With optB88-vdW, we obtain for CrPt6As (P4/mmm) a density of states within about 0.2 eV of the Fermi level of 1.105 states/eV per atom, a spin polarisation near the Fermi level of 38.19 % and a largest spin moment on one atom of 3.106 μB.

With DFT-PBEsol, we obtain for gamma′-AlCo3 (parallel spin alignment) a net moment of 0.94 μB per atom.

Calculations on CaNiO3 (Pm-3m) with DFT-r2SCAN yield a volume of 10.3 Å³ per atom.

Calculations on a sheet of TaSSe (+3% uniaxial strain along the shortest lattice vector) with r2SCAN+rVV10 (remark: doubtful) yield a work function of 5.89 eV.

With DFT-r2SCAN, we obtain for ScBiO3 (C2/m) a mean electron mass of 0.83 electron masses.

With DFT-HSE06, we obtain for Ba2LaTaO6 (C2/m) (+1% uniaxial strain along [100]) a calculated band gap of 5.09 eV.

With G0W0+BSE, we obtain for C6H10O3 (P32) (at p = 8 GPa) a binding energy of the lowest direct exciton of 2.376 eV, an energy of the lowest bright exciton of 6.354 eV and a refractive index at 589 nm with excitons of 1.699.

Calculations on In4NSb3 (R3m) with PET-OMat-S (machine-learned potential) yield a volume of 31.2 Å³ per atom.

With r2SCAN+D3(BJ), we obtain for AlInSi2S6 (P312) an energy of formation of -0.88 eV per atom.

Calculations on Co5Ni2Si2Ge2 (P3m1) (-1% strain applied along the [11-20] axis) with DFT-PBEsol yield a net moment of 0.05 μB per atom.

With rev-vdW-DF2, we obtain for ZnHgTe2 (P21/m) a shear modulus (Hill average) of 10.18 GPa, a Young's modulus (Hill average) of 26.29 GPa and a Poisson's ratio (Hill average) of 0.292.

Calculations on Cu6Si (R-3m) with DFT-r2SCAN yield an energy of formation of -0.01 eV per atom.

With DFT-r2SCAN, we obtain for Hf2Re3Fe (R-3m) a density of 16.34 g/cm³, a mean distance to the nearest neighbour of 2.739 Å, a lattice constant a of 5.191 Å, a lattice constant c of 12.69 Å and a mean distance from the Re site to its 6 nearest neighbours of 2.595 Å.

Calculations on RhGa (P213) (-1% biaxial strain in the (001) plane) with DFT-r2SCAN yield an energy relative to the unstrained cell of 2.810 meV/atom and a mean in-plane stress, positive in tension of -3.062 GPa.

With DFT-r2SCAN, we obtain for TaMn2Ga (P4/mmm) (ε_biax = +3.6% in the (001) plane, all other strains zero) (remark: doubtful: the cells may be in different spin or electronic states, so their differences needn't come from the stated change) a net moment of 1.11 μB per atom.

Calculations on WTeO6 (P-3) with DFT-r2SCAN yield an energy of formation of -1.64 eV per atom.

Calculations on SrPbTeO6 (P312) with DFT-r2SCAN yield an elastic Debye temperature of 344.3 K.

Calculations on Mg3Cu2In2 (R-3m) with DFT-HSE06 yield an energy of formation of -0.09 eV per atom.

Calculations on SrTi2HfO6 (P4/mmm) with r2SCAN+rVV10 (remark: doubtful: it includes the strain energy of another functional's geometry) yield an energy of formation of -3.06 eV per atom.

With DFT-HSE06, we obtain for Sr2CuAuO4 (C2/m) an energy of formation of -1.61 eV per atom.

Calculations on ScAs (P63/mmc) with PET-OMat-S (machine-learned potential) yield an elastic constant C44 of 64.58 GPa, a Poisson's ratio (Hill average) of 0.230, a longitudinal speed of sound in a polycrystal of 5.748 km/s, a transverse speed of sound in a polycrystal of 3.405 km/s and an elastic Debye temperature of 404.8 K.

Calculations on SnS2 (P-6m2) with DFT (LDA) yield a calculated band gap of 0.26 eV. Measurements on SnS2 (CdI2 type, P-3m1) find a band gap of 2.21 eV (indirect, optical absorption).

With MACE-MPA-0 (machine-learned potential), we obtain for Ru10CuPd (P-6m2) a lowest optical phonon at the zone centre (negative if imaginary) of 34.83 cm⁻¹.

Calculations on BaSrZr2O6 (Imm2) (+2% strain applied along the [100] axis) with DFT-r2SCAN yield a calculated smallest direct gap of 4.014 eV.